Calculated properties

| Crystal | Symmetry | System | Functional | Calculated Eg (direct) [eV] | measured |
|---|---|---|---|---|---|
| Cd2ZnTe3 | Imm2, No. 44 | - | GGA-PBE | 0.800 | - |
| alpha-cesium chloride | Pm-3m, No. 221 | (110) surface, 8.6 Å film | LDA | 4.227 | bulk CsCl (Pm-3m): band gap 8.1 eV |
| chalcopyrite silver indium selenide | - | (110) surface, 8.6 Å film | GGA-PBEsol | 1.065 | bulk AgInSe2 (chalcopyrite, I-42d): band gap 1.24 eV (300 K) |
| Bi3SbTe6 | Cm | sheet, 1 layer | r2SCAN+D3(BJ) | 1.327 | - |